DFT results

With r²SCAN+D3(BJ), we obtain for TaSnSe4 [No. 10] a density of states within about 0.2 eV of the Fermi level of 0.402 states/eV per atom.
Calculations on Na2ZnNbO4 [No. 187] with PW91 yield a density of states within about 0.2 eV of the Fermi level of 0.123 states/eV per atom.
Calculations on Ca2TaSnO6 [No. 123] with DFT-LDA yield a density of states within about 0.2 eV of the Fermi level of 0.417 states/eV per atom.
Calculations on SnTe [Fm-3m] (on the lattice of GeTe) with DFT (PBEsol) (remark: doubtful) yield a density of states within about 0.2 eV of the Fermi level of 0.113 states/eV per atom.